Computed values

At the r²SCAN+rVV10 level, CaMgBi2 in P4/nmm shows a density of 6.81 g/cm³, an energy above competing phases of 40 meV/atom, a cohesive energy of 2.91 eV/atom and a states at Fermi level of 0.22 per eV per atom.
At the DFT (r2SCAN) level, hexagonal Er1 Mn6 Sn6 in P6/mmm shows a density of 8.06 g/cm³, an energy above competing phases of 1 meV/atom and a states at Fermi level of 0.52 per eV per atom.